Computed values

Y2Sc3N5 (R-3m) ((0001) plane strained biaxially by -1.5%) was studied in DFT (PBE), where its out-of-plane strain normal to (0001) equals 0.674 %.
Within mBJ, PbCdSe2 (Cm) is found to have a direction-averaged hole mass m_h (harmonic mean) of 0.220 m_0.
Within DFT (PBEsol), TiNbGe2Si2 (C2) is found to have a formation energy from the elements of -0.6 eV/atom.
GaAlN2 (Pmn21) (+2.4% uniaxial strain parallel to [100]) was studied in DFT (PBE), where its direction-averaged hole mass m_h (harmonic mean) equals 0.587 m_0, its E_strained − E_unstrained equals 5.672 meV/atom and its uniaxial stress (tension positive) equals 6.820 GPa.